First-principles data

B3LYP-D4/C-PCM with 12 explicit outer waters gives aqueous [Pt(C2H3O2)(H2O)3]⁺ (square planar, singlet, ligand bound by 1 carboxyl O; ligand, in any protonation state: acetate) an average Pt–O(carboxyl) bond length of 2.029 Å, a mean Pt–O(water) bond distance of 2.044 Å, a number of H-bonds donated by the solute to the outer waters of 5 and a hydrogen-bond number N_HB (donor: outer waters, acceptor: solute) of 3.